slab of Ge(111) whose top-layer atoms are each capped with one H, etch step (*Ge)SiH3 + HF(g) → *GeH + SiH3F(g) (HF breaking the last Si-Ge back bond), simulation cell of 1.25 nm² by r2SCAN+rVV10 => length of the new Ge-H bond in the product 1.54 Å